| Formula | Symmetry | Functional | Result |
|---|---|---|---|
| Ba3Ir(CN)3 | P63/m | HSE06 + spin-orbit coupling | σ/τ at zero doping and T = 600 K 0.00014 ×10¹⁸ per Ω m s; σ/τ at zero doping and T = 900 K 0.0095 ×10¹⁸ per Ω m s |
| YAgSe2 | P212121 | r2SCAN + spin-orbit coupling | σ/τ at zero doping and T = 900 K 0.00038 ×10¹⁸ per Ω m s |